Formula, Symmetry, Case, Functional, Magnetic moment [μB/atom], measured
GaMn3C, Pm-3m, -, r2SCAN, 1.94, "saturation moment per atom 0.852 μB (cubic perovskite, ferromagnetic cubic phase)"
Ta2AlCo5, C222, "+2.4% uniaxial strain along [100], other dimensions held", OFR2, 0.33, -
Ni4PdPt, F-43m, at the lattice parameters of MnPdNi4, vdW-DF-cx, 0.50, -
CoY6O12, R-3, -, r2SCAN, 0.16, -